[DFT (r2SCAN)] cubic BAs (space group F-43m), Ca on B's site: shortest Ca–As bond length, q = +1 = 2.44 Å, Ca displacement from the ideal lattice site, charge state +1 = 0.94 Å, shortest Ca–As bond length, q = 0 = 2.47 Å, Ca displacement from the ideal lattice site, charge state 0 = 0.92 Å, shortest Ca–As bond length, q = -1 = 2.45 Å, Ca displacement from the ideal lattice site, charge state -1 = 0.85 Å